Computed values

1. amorphous Al2O3 with a surface OH density of 7.2 nm⁻², surface Al atom (bonded to 6 O; 3.6 Å below the adsorbate-free surface's top heavy atom) beside reacted F2 (split into 2 × F (on Al)), adsorbed at a surface density of 0.90 × 10¹⁴ per cm²: r2SCAN ΔSCF on r2SCAN+rVV10 geometries (remark: its lab check passed, but had no case like this; one small patch, and a learned potential made the glass; the surface is metastable, as it has a lower form; other products may be lower) Al 2p3/2 binding energy shift relative to the substrate peak 0.32 eV, initial-state contribution to the Al 2p3/2 core-level shift relative to the substrate peak 0.14 eV, ΔBE_final(Al 2p3/2) vs. substrate peak 0.18 eV